Simulation summary

compound & case & theory & remark & O K-edge absorption cross section at the 1st of 3 peaks [Mb] & X-ray absorption cross-section σ at the 2nd of 3 O K-edge peaks [Mb] & σ_peak (O K-edge XAS, peak 3 of 3) [Mb] \\
\hline
amorphous InGaZnO4 & O atom (neighbours Zn at 1.90 Å (which has 5 O), In at 2.04 Å (5 O), In at 2.19 Å (6 O)), defect-free, quenched sample 2, 1 eV broadening, energy scale calibrated to ZnO's measured peak & r²SCAN with a full core hole & not checked against measurements; a learned potential made the glass & 0.97 & 0.61 & 0.71 \\